We ran HSE06 on r²SCAN+rVV10 geometries on a free-standing (110) film of 8 cation layers cut from polar orthorhombic (Pca21) HfO2 (polar axis c, at +3% biaxial strain, bare) (remark: not checked against measurements) and found that its surface energy (mean of both faces, relative to the equally strained crystal) is 1.51 J/m², its energy relative to the bulk monoclinic (P21/c) phase without strain is 600.2 meV per cation, its energy of the equally strained crystal that it was cut from relative to the bulk monoclinic (P21/c) phase without strain is 144.5 meV per cation and its magnitude of the difference between its faces' vacuum levels is 0.00 eV.
We ran optB88-vdW//rev-vdW-DF2 on the reaction HCN* → CN* + H* on Al/Sc-terminated Al3Sc(111) (remark: the same calculation in rev-vdW-DF2 missed its lab check) and found that its activation barrier from the adsorbed reactant is 1.11 eV and its energy of the transition state relative to the gas-phase reactant is -0.69 eV.
When Sn on P's site in zinc-blende AlP (space group F-43m) is calculated with HSE (remark: not checked against measurements), the transition level above valence band (+1/0) is 0.69 eV, the transition level below conduction band (+1/0) is 1.59 eV, the transition level above valence band (0/-1) is 1.23 eV and the transition level below conduction band (0/-1) is 1.05 eV.
We ran r²SCAN-D4/SMD//B3LYP-D4 on the wet-etch step in which HF and H3O⁺ in water jointly break the Si-O bond of the SiO2 cluster model Si(OH)3-OSi(OH)F2 (explicit solvation by 3 extra waters, 1 molar etchant in preassociated form, associative channel) (remark: this method missed its lab check; in ωB97M-V/SMD it lies below a neighboring minimum, so is no barrier from that side) and found that its Gibbs energy of the second transition state relative to the separated reactants (H transfer, 25 °C) is 19.9 kJ/mol.